First-principles data

| formula | symmetry | system | theory | computed lowest direct bandgap [eV] |
|---|---|---|---|---|
| InGa7Se5S3 | P3m1 | - | PBE0 | 2.567 |
| Lu2S3 (lutetium sulfide) | Pnma | ε = +2% along [001], all other strain components zero | HSEsol | 1.519 |